Computed values

formula & symmetry & theory & mean distance from Zn to its 8 nearest neighbours [Å] & mean distance from Mg to its 8 nearest neighbours [Å] \\
\hline
Ca2Au2Mg3ZnGa2 & C2 & r2SCAN & 2.840 & 2.888 \\